First-principles data

Formula  Symmetry  System  Theory  Remark  Result  experiment
2H-WTe2  #194  under biaxial strain of +2.4% in the (0001) plane  LDA  -  cell volume per atom 25 Å3/atom  -
CaY2InC  P4/mmm  -  SevenNet-0 (machine-learned potential)  without LO-TO splitting  highest phonon wavenumber at q = 0 (without LO–TO splitting) 372 cm-1  -
La-Rh-Pb compound LaRhPb3  #107  -  PBEsol  -  heat of formation -0.3 eV/atom  -
Nd3PbN (neodymium lead nitride)  #221  -  PBEsol  -  lattice parameter a 4.897 Å; mass density 9.245 g/cm^3; average nearest-neighbor distance ⟨d_NN⟩ 2.651 Å  a = 5.067 Å (cubic antiperovskite)
Hf2RhZn  P4/mmm  -  r2SCAN+SOC  -  density of states within about 0.2 eV of the Fermi energy 0.543 states/eV per atom; average band velocity magnitude at E_F 4.361 10⁵ m/s  -
CaCO3  C2/m  -  HISS+SOC  -  calculated minimum direct band gap 7.417 eV  -
4H-ZnS  P63mc  +2.25% shear strain between [1-100] and [11-20]  vdW-DF3-opt1  -  strain energy 1.038 meV/atom; shear stress τ 0.738 GPa  -
BaAlGaSe4  Ama2  -  rev-vdW-DF2  doubtful: it includes the strain energy of another functional's geometry  heat of formation -1.2 eV/atom  -
Li2PtO3 (lithium platinum oxide)  #12  +0.75% [100] uniaxial strain  r2SCAN  without LO-TO splitting  highest phonon wavenumber at q = 0 (without LO–TO splitting) 605 cm-1  -
ScCo2B2 (scandium cobalt boride)  #70  -  PBEsol  doubtful: it relaxed to a cell whose proportions differ from the given one's by over 8%  cell volume per atom 11 Å3/atom  -
Ag-Pd-Al compound Ag3PdAl3  #107  -  r2SCAN+D3(BJ)  -  cell volume per atom 16 Å3/atom  -
CdHgSeTe  Pm  +0.8% uniaxial strain along [001]  r2SCAN  -  cell volume per atom 32 Å3/atom  -
ZnBeCd2S2Se2  #6  -  PBEsol  -  heat of formation -0.7 eV/atom  -
RbCdCl3 (rubidium cadmium chloride)  #194  -  PET-MAD-S 1.6 (machine-learned potential)  doubtful: the cell is unstable against strain in DFT  single-crystal elastic constant C11 31.10 GPa; single-crystal elastic constant C12 11.84 GPa; single-crystal elastic constant C13 8.16 GPa; single-crystal elastic constant C33 38.72 GPa; single-crystal elastic constant C44 -4.57 GPa  -
NaMgCuF6 (sodium magnesium copper fluoride)  #149  -  r2SCAN  -  net magnetic moment μ 0.2 μB/atom  -
Y2SbSe  #12  -  PET-OMat-S (machine-learned potential)  -  cell volume per atom 27 Å3/atom  -
Ca2SrNP  #123  -  HSE06  -  cell volume per atom 23 Å3/atom  -
Na4Br2IClF4  Amm2  -  r2SCAN+SOC  -  cell volume per atom 20 Å3/atom  -
Zr2Sb (zirconium antimonide)  #139  -  r2SCAN  -  calculated band gap E_g 0.0 eV  -
ScRb2O6Cl  #225  -  MACE-MPA-0 (machine-learned potential)  -  cell volume per atom 13 Å3/atom  -
Au2BaSiTe3Se  #1  -1.6% [100] uniaxial strain  HSE06  -  calculated band gap E_g 1.3 eV  -
ZnMoO4 (zinc molybdenum oxide)  #88  -  r2SCAN  -  harmonic average of the effective mass of holes over crystal directions 3.014 m0; ω_max(Γ) of the simulation cell 870.8 cm-1  -
Sr2MgBN3  P4/mmm  -  PBEsol  -  single-crystal elastic constant C13 63.41 GPa; single-crystal elastic constant C33 89.37 GPa; single-crystal elastic constant C44 10.86 GPa; ν_H 0.360; polycrystalline P-wave velocity 5.399 km/s; polycrystalline shear wave velocity 2.526 km/s  -
Mo4ZnSiC2  P-6m2  -  r2SCAN  -  cell volume per atom 13 Å3/atom  -